Calculated properties

ZnO (P6₃mc) was studied in r²SCAN, where its crystallographic density D_x equals 5.725 g/cm³, its nearest-neighbor distance averaged over all atoms equals 1.971 angstrom, its lattice parameter along the a axis equals 3.226 angstrom, its c-axis length equals 10.47 angstrom and its mean distance between the zinc site and the 4 closest atoms equals 1.972 angstrom. In the lab, ZnO (zincite, P63mc) shows a density of 5.6 g/cm³ (synthetic). Within PBEsol, Al₄AsN₃ (P3m1) is found to have a crystallographic density D_x of 3.554 g/cm³, a nearest-neighbor distance averaged over all atoms of 1.961 angstrom, a lattice parameter along the a axis of 3.053 angstrom, a c-axis length of 13.02 angstrom and a mean distance between the nitrogen site and the 4 closest atoms of 1.880 angstrom. CaNi₂Al (R3̄m) was studied in r²SCAN, where its crystallographic density D_x equals 4.237 g/cm³, its nearest-neighbor distance averaged over all atoms equals 2.494 angstrom, its lattice parameter along the a axis equals 4.111 angstrom, its c-axis length equals 14.81 angstrom and its mean distance between the aluminum site and the 6 closest atoms equals 2.395 angstrom. Within r²SCAN, TiV₂C (Cmcm) is found to have a crystallographic density D_x of 5.865 g/cm³, a nearest-neighbor distance averaged over all atoms of 2.217 angstrom, a lattice parameter along the a axis of 3.067 angstrom, a unit-cell parameter b of 8.722 angstrom, a c-axis length of 6.848 angstrom and a mean distance between the titanium site and the 15 closest atoms of 2.734 angstrom. Ti₄Nb₇Mo (I4/mmm) was studied in PBEsol, where its crystallographic density D_x equals 7.703 g/cm³, its nearest-neighbor distance averaged over all atoms equals 2.775 angstrom, its lattice parameter along the a axis equals 4.569 angstrom, its c-axis length equals 19.37 angstrom and its mean distance between the titanium site and the 8 closest atoms equals 2.811 angstrom. Ga3AlSbN3 (Pm) was studied in r²SCAN, where its crystallographic density D_x equals 5.274 g/cm³, its nearest-neighbor distance averaged over all atoms equals 1.996 angstrom, its lattice parameter along the a axis equals 5.186 angstrom, its unit-cell parameter b equals 3.251 angstrom, its c-axis length equals 7.469 angstrom and its conventional unit-cell parameter β equals 90.95 deg. Within PBEsol, K₂CaSnGeS₄ (Cm) is found to have a crystallographic density D_x of 3.160 g/cm³, a nearest-neighbor distance averaged over all atoms of 2.629 angstrom, a lattice parameter along the a axis of 16.45 angstrom, a unit-cell parameter b of 3.907 angstrom, a c-axis length of 8.070 angstrom and a conventional unit-cell parameter β of 117.5 deg. LiInSb (P3̄m1) was studied in r²SCAN, where its crystallographic density D_x equals 4.868 g/cm³, its nearest-neighbor distance averaged over all atoms equals 2.832 angstrom, its lattice parameter along the a axis equals 4.547 angstrom, its c-axis length equals 9.280 angstrom and its mean distance between the antimony site and the 7 closest atoms equals 2.877 angstrom. Within r²SCAN, Sc4ZrC4 (I4/m) is found to have a crystallographic density D_x of 4.063 g/cm³, a nearest-neighbor distance averaged over all atoms of 2.247 angstrom, a lattice parameter along the a axis of 7.490 angstrom, a c-axis length of 4.649 angstrom and a mean distance between the carbon site and the 6 closest atoms of 2.335 angstrom. Cu₄Bi (I4/m) was studied in PBEsol, where its crystallographic density D_x equals 10.54 g/cm³, its nearest-neighbor distance averaged over all atoms equals 2.572 angstrom, its lattice parameter along the a axis equals 6.290 angstrom, its c-axis length equals 3.688 angstrom and its mean distance between the bismuth site and the 12 closest atoms equals 2.800 angstrom. Nb₈Hf (I4/mmm) was studied in r²SCAN, where its crystallographic density D_x equals 9.211 g/cm³, its nearest-neighbor distance averaged over all atoms equals 2.810 angstrom, its lattice parameter along the a axis equals 9.998 angstrom, its c-axis length equals 3.325 angstrom and its mean distance between the hafnium site and the 8 closest atoms equals 2.964 angstrom. HfTiNbCu (P4mm) was studied in PBEsol, where its crystallographic density D_x equals 9.571 g/cm³, its nearest-neighbor distance averaged over all atoms equals 2.750 angstrom, its lattice parameter along the a axis equals 3.256 angstrom, its c-axis length equals 6.263 angstrom and its mean distance between the copper site and the 14 closest atoms equals 2.958 angstrom. ordered In₀.₆₂₅Ga₀.₃₇₅Sb (R3m) was studied in r²SCAN, where its crystallographic density D_x equals 5.553 g/cm³, its nearest-neighbor distance averaged over all atoms equals 2.741 angstrom, its lattice parameter along the a axis equals 4.526 angstrom, its c-axis length equals 88.85 angstrom and its mean distance between the antimony site and the 4 closest atoms equals 2.775 angstrom. CsK₃GaI₅ (P1) was studied in PBEsol, where its crystallographic density D_x equals 3.597 g/cm³, its nearest-neighbor distance averaged over all atoms equals 3.329 angstrom, its lattice parameter along the a axis equals 7.164 angstrom, its unit-cell parameter b equals 8.580 angstrom, its c-axis length equals 8.587 angstrom and its K–neighbour distance averaged over the 6 closest atoms equals 3.539 angstrom. Within r²SCAN, K2NaAsBr2Cl4 (I4/mmm) is found to have a crystallographic density D_x of 2.715 g/cm³, a nearest-neighbor distance averaged over all atoms of 2.767 angstrom, a lattice parameter along the a axis of 7.299 angstrom, a c-axis length of 10.97 angstrom and a mean distance between the potassium site and the 12 closest atoms of 3.728 angstrom. IrPt (R3̄m) was studied in r²SCAN, where its crystallographic density D_x equals 21.84 g/cm³, its nearest-neighbor distance averaged over all atoms equals 2.741 angstrom, its lattice parameter along the a axis equals 2.762 angstrom, its c-axis length equals 13.37 angstrom and its mean distance between the platinum site and the 12 closest atoms equals 2.751 angstrom.